{"formula": "C40 CrSi2", "case": "-0.75% (0001) biaxial strain", "xc": "TASK", "theoretical smallest direct gap [eV]": 0.882, "lab value": "unstrained CrSi2 (P6222): smallest direct gap = 0.67 eV (optical absorption)"}